formula; system; theory; remark; elastic constant C44 [GPa]; elastic constant C55 [GPa]; elastic constant C66 [GPa]
polar Pca2₁ phase of Hf0.5Zr0.5O2 with 18.8 cat.% Sb and compensating vacancies on 4.69% of O sites; unstressed, one Hf13Zr13Sb6O61 special quasi-random structure, single-domain, long axis labelled 1, positive 3 along the polarization relative to the fluorite parent phase; r²SCAN; not checked against measurements; 76; 50; 91
polar orthorhombic (Pca21) Hf0.5Zr0.5O2 with Ti on 6.25% of the cation sites; ε_biax = 0%, (001) film, one Hf15Zr15Ti2O64 SQS, monodomain, axes: 1 long, 3 along P (P = 0 in fluorite); r²SCAN; not checked against measurements; 87; 74; 121
polar orthorhombic (Pca21) ZrO2 with Y on 6.25% of the cation sites and Ta on 6.25% of the cation sites; unstressed, one Zr28Y2Ta2O64 special quasi-random structure, single-domain, long axis labelled 1, positive 3 along the polarization relative to the fluorite parent phase; GGA-PBEsol; not checked against measurements; 80; 82; 118
polar orthorhombic (Pca21) ZrO2 with Sc on 12.5% of the cation sites and Nb on 12.5% of the cation sites; stress-free, one quasi-random Zr24Sc4Nb4O64 cell, single domain, axis 1 the long one and 3 along the polarization as counted from fluorite; r²SCAN; not checked against measurements; 82; 75; 114